Q: What does r2SCAN+D3(BJ)-ATM give for Ca3Ag3AsP2 [P-62c, No. 190]?
A: The energy relative to the P-62m order with 67% unlike pairs is 4.622 meV/atom.